According to PBEsol, a neutral S-on-C antisite in Sc8CN3S3 (R-3m) (60-atom cell, from the pure elements) has a formation energy of -1.75 eV.
At the GW (G0W0 from PBE) level, Sr2Mg3CdSb2Bi2 (Cm) shows a computed band gap of 1.12 eV.